r²SCAN run on hexagonal Rb₂Si₄O₉(10-11) surface (space group P6₃/m) (remark: perhaps lowered by a distortion) finished: surface energy per unit area = 1.29 J/m^2
r²SCAN run on trigonal Nb₂Be₃N₄ (space group P-3m1) finished: net spin moment = 0.00 μ_B/atom
HSE06 run on rhombohedral ZnMoAs₂ (space group R3m) finished: net spin moment = 0.00 μ_B/atom
r2SCAN+rVV10 run on rhombohedral ZrBiYO₄Se (space group R3m) finished: ρ = 7.24 g/cc, energy relative to the most stable decomposition products = 160 meV atom⁻¹, E_coh = 6.11 eV per atom
r²SCAN run on tetragonal CuSrSF(100) surface (space group P4/nmm) finished: surface energy per unit area = 0.69 J/m^2
r2SCAN+rVV10 run on rhombohedral InBi₃Pb₃Te₈ (space group R-3m) finished: ρ = 7.67 g/cc, energy relative to the most stable decomposition products = 98 meV atom⁻¹, E_coh = 2.92 eV per atom, density of states at the Fermi level = 0.49 per eV per atom
r²SCAN run on skutterudite NiAs₃ finished: atomic volume = 18.1 Å³/atom
r²SCAN run on orthorhombic TeO₂(001) surface (space group Pnma) finished: ionization potential (IP) = 6.83 eV
r2SCAN+rVV10 run on defect chalcopyrite Al₂CdTe₄(100) surface finished: ionization potential (IP) = 5.59 eV
PBEsol run on Li3CaMg2C3P3 (space group P-3m1) finished: bulk modulus K = 68 GPa
r²SCAN run on Sn19Ge4 (space group I-43m) finished: E_form = 0.10 eV per atom
r²SCAN run on Sr2AgHg2(AsO4)3 (space group I41/acd), (110) surface finished: surface energy per unit area = 0.71 J/m^2
r²SCAN run on tetragonal Al₂TeS₄ (space group I4/m) finished: calculated electronic band gap = 2.00 eV
r²SCAN run on cubic La₄Ge₃(100) surface (space group I-43d) finished: surface energy per unit area = 1.01 J/m^2
HSE06 run on tetragonal CdBeGe₂P₄ (space group I-4) finished: E_form = -0.21 eV per atom
r²SCAN run on cubic MnNb (space group Pm-3m) finished: atomic volume = 14.2 Å³/atom